CuFeI2Cl2 (space group P1, #1); r²SCAN+U+rVV10; Fe–Cl nearest-neighbor distance: 2.24 Å; Cu–Cl nearest-neighbor distance: 2.30 Å; Fe–I nearest-neighbor distance: 2.57 Å